Simulation summary

According to HSE, a neutral missing W atom (v_W) (next to 2 Mo and 6 Ta) in Ta5W6Mo (space group Immm) (supercell size: 24 atoms, reference: pure elements) (remark: doubtful: it includes the strain energy of another functional's geometry) has an energy of formation of 3.9 eV.

According to PET-OMat-S (machine-learned potential), a neutral Li interstitial (Li_i) in SnGe6Si9 (space group Pm) (supercell size: 32 atoms, reference: pure elements) has an energy of formation of 0.0 eV.

At the r²SCAN level, Hf substituting for Ti in TiCu2Al (space group Fm-3m) (1 in 8) shows a mean density of states in a window of roughly ±0.4 eV centred on E_F of 0.406 states/eV per atom.

At the r²SCAN level, Si on the As site (Si_As) (site 3 of 5) in In6Ga2As5Sb3 (space group Pm) (substitution level 1/10) shows a calculated ε(lowest unoccupied) − ε(highest occupied) of 0.000 eV.

At the r2SCAN+SOC level, Ir2Rh(0001) (space group P-3m1) (film thickness 13.2 Å) shows a mean density of states in a window of roughly ±0.2 eV centred on E_F of 1.169 states/eV per atom.

According to SevenNet-l3i5 (machine-learned potential), Mo3PdSe8 (space group R-3) has an E_form of -0.3 eV/atom.

At the r²SCAN level, Ag on the Cu site (Ag_Cu) in copper(II) tantalate (space group Imm2) (substitution level 1/4) shows a total magnetization of the cell of 2 μ_B and a maximum site-projected spin moment of 0.642 μ_B.

According to HSE03, Rh2Cu2Zn3 (space group R-3m) has a second-order elastic constant C33 of 232.9 GPa, a second-order elastic constant C44 of 33.54 GPa and a VRH Poisson's ratio of 0.363.